First-principles data

Crystal	Case	Functional	Remark	Principal component of A(¹⁷⁷Hf) with the smallest absolute value [MHz]	Intermediate-magnitude principal value of the ¹⁷⁷Hf hyperfine tensor [MHz]	Largest-magnitude principal value of the ¹⁷⁷Hf hyperfine tensor [MHz]
ferroelectric orthorhombic hafnium dioxide	substitutional W on the Hf site, charge +1, spin 1/2, about C1 symmetry, nucleus: Hf with 7 O at 2.03 to 2.26 Å, 3.48 Å from the atom with the most spin	HSE06	hardly checked against measurements for such a metal; the electron may be partly the host's own; the isotropic part lacks core polarization	8.14	8.67	9.60